Computed values

formula; system; functional; remark; nuclear quadrupole coupling constant C_Q of ¹⁷O [MHz]
amorphous InGaZnO4 (cooled at 270 K/ps); "O atom (bonded to 1 In, 1 Ga and 1 Zn; 3.56 Å from the defect) at an O vacancy (charge 0; the missing O was bonded to 2 In, 1 Ga and 1 Zn; nearest metals Ga at 1.5 Å, Zn at 2.2 Å, In at 2.3 Å, In at 2.8 Å and Ga at 3.3 Å)"; LAK on r2SCAN geometries; "such values missed their lab check; a learned potential made the glass"; 4.68